[LC-ωPBE-D3(BJ)/SMD//B3LYP-D4] H2SO4-mediated Si–N bond cleavage in the Si(OH)3-NH2 cluster model of SiN_x in water, explicit solvation by 3 extra waters, 1 molar etchant in preassociated form, associative channel (remark: this method missed its lab check): Gibbs energy of the reactant complex relative to the separated reactants (25 °C) = -22.9 kJ/mol
[r2SCAN] V_N–2H complex near the Al2SiO5/GaN(0001) interface, d = 1.5 Å into GaN, interface 1: Ga-polar GaN(0001)/Al2SiO5 (remark: one site in one model; the defect moves or rebonds away from this site; includes a wider rearrangement of the stack; its depth differs with its charge; the same calculation in HSE06 missed its lab check): transition level above valence band of GaN (+3/+1) = 1.18 eV
[HSE06 on r2SCAN geometries] amorphous Ga2O3, Ga atom (bonded to 4 O at 1.82 to 1.90 Å) (the lower in coupling of 2 such), defect-free, quenched sample 8 (remark: such values missed their lab check; a learned potential made the glass; the sign means little, as η is near 1): quadrupole coupling C_Q of ⁷¹Ga = -17.1 MHz
[rev-vdW-DF2//r2SCAN+rVV10] Ge(111) whose top-layer Ge atoms each carry one F, etch step (*Ge)2GeF2 + Br(g) → (*Ge)GeBrF2 + *Ge• (Br• breaking the Ge-Ge back bond; once the site has reacted with 1 F2), surface area of 1.25 nm² per cell (remark: not checked against measurements; an adsorbed atom starts beneath the surface; its electronic state is in doubt; without the halogen atom's spin-orbit coupling): reaction energy (from the separated reactants to the product) = -1.62 eV
[G0W0@ωB97X-D3(BJ)//ωB97X-D3(BJ)] gaseous BCl2(OPh), name: dichloro(phenoxy)borane (remark: not checked against measurements): binding energy of occupied level 24 (counted from the highest, with levels of like energy grouped) = 33.0 eV
[HSE06] diamond cubic elemental silicon (space group Fd-3m), complex formed by substitutional C and an interstitial Co atom (C_Si–Co_i), spin-polarized, total moment 2 μB at charge state +1 and 1 μB at charge state 0 (remark: the pair isn't bound at some charges; such values missed their lab check): relaxation energy (charge +1, from the geometry of charge 0) = 0.30 eV, Huang Rhys factor (charge +1, from the geometry of charge 0) = 14, effective phonon energy (charge +1, along the +1/0 configuration coordinate) = 21 meV, relaxation energy (charge 0, from the geometry of charge +1) = 0.37 eV, Huang Rhys factor (charge 0, from the geometry of charge +1) = 15, effective phonon energy (charge 0, along the +1/0 configuration coordinate) = 25 meV
[r2SCAN] tetragonal hafnium(IV) silicate (space group I4_1/amd), complex formed by a vacant O site and a vacant O site (VO–VO), charge -2, atom: Si with 3 O at 1.71 to 1.73 Å, 1.3 Å from the defect (remark: the vacancy's electrons may be shared out unevenly): Bader charge of Si (ground state) = 1.67 e, change in the Bader charge of Si (from the perfect crystal) = -1.52 e
[r2SCAN] α-quartz germanium(IV) oxide, complex formed by a F dopant on an O site and an Y dopant on a Ge site (FO–YGe), in the q = 0 charge state (remark: such values missed their lab check): initial-state Ge 2p binding-energy shift from the perfect crystal (one atom 4.0 Å from the defect's centre, the lower in value of 2 sorts there) = -0.59 eV, initial-state Ge 2p binding-energy shift from the perfect crystal (one atom 4.0 Å from the defect's centre, the higher in value of 2 sorts there) = 0.27 eV, initial-state Ge 2p binding-energy shift from the perfect crystal (one atom 4.2 Å from the defect's centre) = -0.53 eV, initial-state O 1s binding-energy shift from the perfect crystal (one atom 4.3 Å from the defect's centre) = 0.19 eV
[RPBE//r2SCAN+rVV10] H/ZrN(100) with 2.4 H atoms nm⁻² adsorbed on the originally clean surface, reaction 1/2 H2(g) → H(surface), surface area of 0.84 nm² per cell (remark: not checked against measurements): mean reaction energy (from zero up to this coverage) = 0.03 eV, mean reaction energy (from 1.2 per nm² up to this coverage) = 0.08 eV
[rev-vdW-DF2] O2(ad) on an Ir(211) slab preloaded with 1.6 C5H4Et groups per nm², in-plane cell area 1.82 nm² (remark: an adsorbed state may be short-lived; only a state on top of the layer, and a chemisorbed one may have been missed; it may split as it lands): net Bader charge on the adsorbate = -0.19 e, work function change on adsorption = 0.32 eV, highest harmonic wavenumber of the adsorbate = 1356 cm-1
[r2SCAN+rVV10] initially bare a-HfO2 with 7.5 HCl adsorbed per nm², removal of one surface atom as H2O(g), surface area of 1.20 nm² per cell (remark: not checked against measurements; a rebuilt layer, which a real surface needn't reach; an upper bound; one patch of a glass that a learned potential made): removal energy (at the easiest site found, with any ligands taken from the surface) = 1.25 eV
[r2SCAN molecular dynamics] one-layer-thick 2D WSe2, one impact of a neutral 25 eV Ar atom, θ_i = 0° from the normal, aim point 0.1 Å off the center of the widest top-layer gap, impact parameter b = 1.81 Å (top Se) and 1.94 Å (top Se), T_slab = 0 K, depth = 0 at the topmost host atom, positive downward (remark: one trajectory, not a mean): gain in potential energy (at 223 fs) = 9.91 eV, gain in potential energy (at 306.2 fs) = 11.40 eV
[r2SCAN+rVV10 on rev-vdW-DF2 geometries] unmodified nickel (111), ordered monolayer of the thiol C11H24S (R-SH → RS* + ½ H2, R = undecyl) (remark: this kind of calculation missed its lab check): packing density with the lowest energy per molecule (out of 3.85, 4.81 and 5.5) = 5.50 molecules/nm²
[r2SCAN] F at the coincidence interface of Ir(111) with N-terminated wurtzite AlN(000-1), most stable interstitial site, one solute atom per 0.77 nm², matched at 4:3 surface cells, rotated by 30°, AlN strained by 1% and 1% (remark: not checked against measurements; an idealized interface, with no sites tried inside the AlN): segregation energy from a substitutional site in bulk Ir (negative if bound) = -3.34 eV
[ωB97M-V/C-PCM//B3LYP-D4] aqueous oxidation of the Si-B bond of SiH2(OH)-BH3⁻ (a cluster model of boron-doped silicon) by H2O2 with F⁻, 3 additional explicit water molecules, 1 M preassociated etchant, single-step oxidation (remark: this method missed its lab check; continuum solvation is poor at so high a charge): Gibbs energy of the reactant complex relative to the separated reactants (25 °C) = 20.7 kJ/mol, Gibbs energy of the transition state relative to the separated reactants (Si-O forms, B-O forms, Si-B breaks, O-O breaks and H transfer, 25 °C) = 137.6 kJ/mol, Gibbs energy of the product complex relative to the separated reactants (25 °C) = -465.4 kJ/mol
[r2SCAN] amorphous In-Ga-Zn oxide (In:Ga:Zn = 2:3:1), Ga atom (bonded to 5 O; 3.98 Å from the defect) at interstitial H (charge -1; as H on metal; nearest metals Ga at 1.7 Å, Zn at 1.8 Å, Ga at 2.7 Å, Ga at 3.1 Å and In at 3.2 Å) (remark: such values missed their lab check; a learned potential made the glass; usually not the lowest form at this charge; the sign means little, as η is near 1): quadrupole coupling C_Q of ⁷¹Ga = 6.8 MHz, field-gradient asymmetry η = 0.91